Computed values

Q: What does DD-PBE0 on HSE06 geometries give for Ge on Zr's site next to a vacancy of O in monoclinic ZrO2 (space group P21/c) (charge -1, spin 1/2, on the O site with 3 Zr at a mean 2.09 Å, about C1 symmetry, nucleus: Zr with 6 O at 2.04 to 2.28 Å, 2.89 Å from the atom with the most spin) (remark: the isotropic part lacks core polarization)?
A: The axial ⁹¹Zr hyperfine coupling b (A∥ = a + 2b) is -10.8 MHz.

Task: estimate the HSE06 result for N on O's site next to P on Si's site in ZrSiO4 (space group I41/amd) (charge +1, spin 1/2, about Cs symmetry, nucleus: Zr with 7 O at 2.12 to 2.42 Å and 1 N at 2.33 Å, 2.33 Å from the atom with the most spin) (remark: the isotropic part lacks core polarization).
Answer: axial ⁹¹Zr hyperfine coupling b (A∥ = a + 2b) 0.45 MHz

Q: What does PBEsol on HSE06 geometries give for the fluorine-silicon pair (FO–SiHf) in ordered Hf0.5Zr0.5O2 (space group Pc, No. 7) (polar orthorhombic phase, Hf and Zr in alternate (001) planes, charge 0, spin 1/2, on the O site with 2 Hf and 1 Zr at a mean 2.11 Å, about C1 symmetry, nucleus: Zr with 7 O at 2.10 to 2.29 Å, 3.3 Å from the atom with the most spin) (remark: this charge is never the stable one; the isotropic part lacks core polarization)?
A: The axial ⁹¹Zr hyperfine coupling b (A∥ = a + 2b) is -1.02 MHz.

Q: What does DD-PBE0 on HSE06 geometries give for the hafnium-zirconium pair (HfLa–ZrLa) in hexagonal La2O3 (space group P-3m1, No. 164) (charge +1, spin 1/2, about Cs symmetry, nucleus: Zr with 5 O at 2.05 to 2.16 Å, part of the defect and with the most spin) (remark: this charge is never the stable one; the isotropic part lacks core polarization)?
A: The axial ⁹¹Zr hyperfine coupling b (A∥ = a + 2b) is -7.35 MHz.

Task: estimate the DD-PBE0 on HSE06 geometries result for the zirconium-vacancy pair (ZrAl–VN) in wurtzite AlN (charge +1, spin 1/2, about Cs symmetry, nucleus: Zr with 4 N at 2.04 to 2.79 Å, part of the defect and with the most spin) (remark: hardly checked against measurements for such a metal; the orbital term is left out, and may be large; the isotropic part lacks core polarization).
Answer: axial ⁹¹Zr hyperfine coupling b (A∥ = a + 2b) 17.0 MHz